Simulation summary

crystal	space group	case	functional	result	expt.
Sr2CoTiO6	Fm-3m	-	r²SCAN+U	formation energy -2.66 eV/atom	-
intermetallic TiNiAl	P4_122, #91	-	r²SCAN	G 90.9 GPa; elastic modulus (E) 227 GPa	-
strontium calcium iodide SrCaI3	Cmc2_1, #36	-	HSE06	computed E_gap 1.12 eV	-
intermetallic Cs2MgSn	Cmcm, #63	-	r²SCAN	mean atomic volume 45.1 A^3/atom	-
Re3Se4Br	P-1, #2	-	HSE06	computed smallest direct gap 1.81 eV	-
ferric orthophosphate (FePO4)	I-4, #82	-	r²SCAN+U	energy difference ΔE = E(AFM) − E(FM) with both states in the same structure -14.9 meV per magnetic atom; Δ(E_↑↓ − E_↑↑) per 1% increase in cell volume -0.29 meV per magnetic atom; FM/AFM ratio of local magnetic moment magnitudes 1.00	-
potassium sodium aluminum hydride K4Na2Al2H11	P4mm, #99	-	r²SCAN	formation energy -0.30 eV/atom	-
lithium calcium vanadium nitride Li3CaVN3	C2/m, #12	-	r²SCAN+rVV10	mean atomic volume 10.7 A^3/atom	-
calcium lutetium hafnium oxide CaLu2HfO6	P2_1, #4	-	r²SCANh	computed E_gap 4.23 eV	-
hafnium carbide Hf5C4	P-3m1, #164	NSP calculation	r²SCAN	formation energy -0.98 eV/atom	-
ordered Cs0.8K0.2Br	Amm2, #38	-	r²SCAN+rVV10	computed E_gap 4.66 eV	-
sodium metaplumbate (Na2PbO3)	C2/m, #12	-	HSE06	computed E_gap 2.58 eV	-
tetrarooseveltite (bismuth orthoarsenate)	-	-	DD-r²SCANH with spin-orbit coupling	lowest direct band-to-band transition energy minus band gap in DD-r2SCANH 0.15 eV	-
H-LaBO3	P21/m	-	r²SCANh	computed smallest direct gap 6.21 eV; mass density 5.13 g/cm³; energy relative to the most stable decomposition products 16 meV per atom	density 5.06 g/cm³ (high-temperature monoclinic, directly measured density)
iron digermanide (FeGe2)	I4/mcm, #140	-	r²SCAN	G 88 GPa; elastic modulus (E) 212 GPa	-
strontium iron tin oxide Sr2FeSnO6	I4/m, #87	-	r²SCAN+U	mean atomic volume 12.4 A^3/atom	-